HfSiSe (P4/nmm), biaxial ε_∥ = +1%, (100) plane | r2SCAN meta-GGA | energy relative to the unstrained cell: 1.941 meV/atom | mean in-plane stress, positive in tension: 1.726 GPa
ordered GaSc0.5Al1.5N2P (Cm), biaxial ε_∥ = -1%, (001) plane | N12 | energy relative to the unstrained cell: 1.988 meV/atom | mean in-plane stress, positive in tension: -2.212 GPa
SC16 GaAs (Pa-3), +2.4% biaxial strain in the (001) plane, other dimensions held | GAM | energy relative to the unstrained cell: 8.117 meV/atom | mean in-plane stress, positive in tension: 2.482 GPa
h-BN (P6_3/mmc), ε_[1-100] = -1.2%, uniaxial | GFN1-xTB (tight binding) | energy relative to the unstrained cell: 3.244 meV/atom | uniaxial stress, positive in tension: -9.476 GPa